Crystal  Theory  Nearest-neighbor Zn distance at the saddle point of the minimum-barrier hop [Å]  Vertical distance above the clean surface's outermost atom at the saddle of the minimum-barrier hop [Å]  Bader partial charge at the lowest-barrier hop's transition state [e]  Hirshfeld spin moment (absolute value) of the diffusing adatom at the top of the lowest hopping barrier [Bohr magnetons]
a single Si adatom on Zn(0001)  r2SCAN+rVV10  2.39  1.82  -0.14  0.00